Computed values

Q: What does r2SCAN+rVV10 on r2SCAN geometries give for cleavage through a sheet of Pb on Rh sites in the (111) plane of metallic rhodium (Rh) (Fm-3m) (Γ_Pb = 4.0 nm⁻² (1 per 4 primitive 2D cells), cell charge q = 0, cleaved between atomic planes spaced by 2.19 Å) (remark: not checked against measurements; r2SCAN probably overstates the clean faces' magnetism)?
A: The change in rigid work of separation per Pb atom relative to the pure crystal is -1.55 eV, the ideal cleavage strength (rigid separation, estimated at the opening where the r2SCAN stress peaks) is 29.7 GPa and the relative change in cohesive strength vs. the pure crystal (estimated at the r2SCAN peak-stress separation) is -20.0 %.

Q: What does optB88-vdW on rev-vdW-DF2 geometries give for an ordered monolayer of the alcohol C4H10O (R-OH → RO* + ½ H2, R = butyl) on bare Au(111) surface (packing density 5.49 molecules/nm², 2 per supercell) (remark: this kind of calculation missed its lab check; such changes were mostly too negative; noisy by about 0.05 eV; without the herringbone reconstruction)?
A: The ΔΦ is -0.67 eV.

Task: estimate the PBE0-D3(BJ)//ωB97X-D3(BJ) result for an intermediate of the gas-phase oxygen transfer Ir(CH2CHCH2)(CO)3 + N2O → IrO(CH2CHCH2)(CO)3 + N2 (singlet, in which the incoming O or N is bound to a CO's carbon) (remark: not checked against measurements).
Answer: ΔH_298 with respect to the isolated reactants -196.8 kJ/mol

Q: What does binary-encounter-Bethe (BEB) theory on Hartree-Fock orbitals with an ωB97M-V threshold give for gaseous SeCl(OtBu) (name: (tert-butoxo)chloroselenium) (remark: not checked against measurements)?
A: The energy of the electron-impact ionisation cross-section maximum is 75 eV.

Task: estimate the r2SCAN+rVV10//rev-vdW-DF2 result for the reaction SiH2Cl2* → SiHCl2* + H* on Si-terminated tetragonal WSi2(112) precovered with 14.5 O per nm² (1.24 nm² cell) (remark: the same calculation in rev-vdW-DF2 missed its lab check on clean surfaces' barriers; the surface itself rearranges; the layer rearranges into a higher form than its reference, and a lower one may exist; an adsorbed state may be short-lived; the layer rearranges into a lower form than its reference; the layer has a lower arrangement that the search missed; the barrier may be too high, as the path starts above the reactants' lowest state; may include a further rebuilding of the surface).
Answer: reverse reaction barrier with respect to separately adsorbed products 2.27 eV

Q: What does r2SCAN ΔSCF on r2SCAN+rVV10 geometries give for a C atom (in C5HF6O2; bonded to 3 F and C; one of 2 alike) of reacted hexafluoroacetylacetone (enol) (split into C5HF6O2 (on Hf) and H (on O)) on (001)-oriented monoclinic HfO2 after surface hydroxylation (7.6 × 10¹⁴ OH/cm² in bridging sites) (0.95 nm⁻² coverage) (remark: its lab check passed, but had no case like this; other products may be lower)?
A: The C 1s binding energy (referenced to the vacuum level of the adsorbate-free surface, calibrated to one measured line) is 297.31 eV.

Task: estimate the r2SCAN-D4/SMD//B3LYP-D4 result for Ti–N bond cleavage in Ti(OH)3-NHTi(OH)3 (a cluster model of an oxidized titanium nitride surface) by HF in aqueous solution (3 additional explicit H₂O, etchant at 1 mol L⁻¹, path starting with binding of the new group at the metal center) (remark: this method missed its lab check; rough, as its top isn't a saddle; the metal has fewer neighbors than in many solids, so may react far more easily than its film; the metal may hold too few waters; ωB97M-V's barriers on metals are below measured ones; forms with a further bridge, which can be much lower, were left out).
Answer: largest free energy barrier at 25 °C measured from the reactants or any preceding minimum 22.6 kJ/mol and log10(k_Eyring/s⁻¹) per bond at 25 °C with 1 mol/L etchant 8.8

Q: What does G0W0@ωB97X-D3(BJ)//ωB97X-D3(BJ) give for gaseous GaCl3(NHMe2) (name: trichloro(dimethylamine)gallium) (remark: not checked against measurements)?
A: The binding energy of occupied level 2 counted down from the HOMO, degenerate levels counted once is 11.4 eV, the binding energy of occupied level 3 counted down from the HOMO, degenerate levels counted once is 11.5 eV, the binding energy of occupied level 4 counted down from the HOMO, degenerate levels counted once is 11.5 eV, the binding energy of occupied level 5 counted down from the HOMO, degenerate levels counted once is 12.7 eV, the binding energy of occupied level 6 counted down from the HOMO, degenerate levels counted once is 12.8 eV and the binding energy of occupied level 7 counted down from the HOMO, degenerate levels counted once is 14.8 eV.

Task: estimate the DFT (PBEsol) result for a 3-atom palladium cluster supported on monolayer HfS2 in the 1T phase (lowest total energy among the structures sampled, no cluster-surface reaction) (remark: the same calculation in r2SCAN+rVV10 missed its lab check).
Answer: average adatom–adatom binding energy per atom of the cluster, isolated-adatom reference (positive = attractive) -0.26 eV, formation energy per atom relative to the bulk metal 0.66 eV and mean adsorption energy per atom relative to free atoms (positive = exothermic) 3.78 eV

Q: What does ωB97X-D3(BJ) give for the gas-phase protolysis TaH3Cp2 + CH3OH → TaH3(CH3O)Cp + CpH?
A: The length of the newly formed Ta–O bond in the first product is 1.87 Å, the MBO of the newly formed Ta–O bond in product 1 is 1.16, the charge on Ta in the first product from Hirshfeld population analysis is 0.41 e, the length of the new hydrogen–carbon bond in the second reaction product is 1.11 Å and the Mayer bond order (MBO) of the newly formed H–C bond in the second product is 0.92.

Q: What does harmonic transition-state theory on r2SCAN+rVV10//rev-vdW-DF2 give for Zr(CH3)2(ads) → Zr(CH2)(CH3)(ads) + H(ads) on clean Si-terminated ZrSi2(021), axes c < a < b (remark: the same calculation in rev-vdW-DF2 missed its lab check on barriers)?
A: The log₁₀ of the forward rate constant k_f (s⁻¹) at 200 °C is 5.1, the log₁₀ of the forward rate constant k_f (s⁻¹) at 300 °C is 6.3, the log₁₀ of the forward rate constant k_f (s⁻¹) at 400 °C is 7.2 and the log10 of the reverse rate coefficient in s⁻¹ per surface site at 300 °C, for unit coverages of the reacting species is -1.5.

Task: estimate the harmonic transition-state theory on optB88-vdW//rev-vdW-DF2 result for Mo(N(CH3)2)4* → Mo(CH3NCH2)(N(CH3)2)3* + H* over Mo(321) at 5.4 preadsorbed CH3 per nm² (supercell area of 1.67 nm²) (remark: the same calculation in rev-vdW-DF2 missed its lab check on clean surfaces' barriers; the layer rearranges into a higher form than its reference, and a lower one may exist; the search may have missed a lower arrangement of the layer; may be too fast, as any rise to the separated fragments isn't counted).
Answer: log₁₀ of the forward rate constant k_f (s⁻¹) at 200 °C 7.5, log₁₀ of the forward rate constant k_f (s⁻¹) at 300 °C 8.6, log₁₀ of the forward rate constant k_f (s⁻¹) at 400 °C 9.3 and log10 of the unblocked reaction probability per gas-surface encounter at 300 °C (no blocking by the layer) 0.0